PBEsol on HSE06 geometries gives the As–Zn complex (AsSi–ZnSi) in Si-I (charge 0, spin 1/2, about Cs symmetry, nucleus: Si with 4 Si at 2.35 to 2.36 Å, 3.81 Å from the atom with the most spin, mean of 2 alike, the lower in isotropic coupling's size of 2 such) (remark: the isotropic part lacks core polarization) an isotropic part of the ²⁹Si hyperfine tensor of -4.52 MHz and an anisotropic HF interaction constant b for ²⁹Si (defined by A∥ = a + 2b) of -2.12 MHz.

hybrid DFT (HSE06) gives substitutional C on the Si site (CSi) in α-quartz SiO₂ (charge -1, spin 1/2, about C1 symmetry, nucleus: Si with 4 O at 1.61 to 1.63 Å, 2.65 Å from the atom with the most spin) (remark: this charge is never the stable one; the isotropic part lacks core polarization) an isotropic part of the ²⁹Si hyperfine tensor of -19.9 MHz and an anisotropic HF interaction constant b for ²⁹Si (defined by A∥ = a + 2b) of -2.14 MHz.

hybrid DFT (HSE06) predicts that the B–N complex (BC–NC) in 4H-SiC (4H polytype, charge +1, spin 1/2, on the hexagonal site of C and the quasi-cubic site of C, about C1 symmetry, nucleus: Si with 3 C at 1.87 to 1.90 Å and 1 B at 2.00 Å, 2.0 Å from the atom with the most spin) (remark: the isotropic part lacks core polarization) has an isotropic part of the ²⁹Si hyperfine tensor of -24.6 MHz and an anisotropic HF interaction constant b for ²⁹Si (defined by A∥ = a + 2b) of -21.6 MHz.

PBEsol on HSE06 geometries predicts that interstitial C in beta-Si3N4 (space group P63/m) (charge -1, spin 1/2, about Cs symmetry, nucleus: Si with 3 N at 1.72 to 1.74 Å and 1 C at 1.85 Å, 2.52 Å from the atom with the most spin, mean of 2 alike) (remark: the isotropic part lacks core polarization) has an isotropic part of the ²⁹Si hyperfine tensor of -104 MHz and an anisotropic HF interaction constant b for ²⁹Si (defined by A∥ = a + 2b) of -5.14 MHz.

r2SCAN on HSE06 geometries predicts that Cu on Si's site in Si2N2O (space group Cmc21) (charge -2, spin 1/2, about C1 symmetry, nucleus: Si with 1 O at 1.57 Å and 3 N at 1.74 to 1.75 Å, 3.02 Å from the atom with the most spin) (remark: the isotropic part lacks core polarization) has an isotropic part of the ²⁹Si hyperfine tensor of -9.00 MHz and an anisotropic HF interaction constant b for ²⁹Si (defined by A∥ = a + 2b) of -1.47 MHz.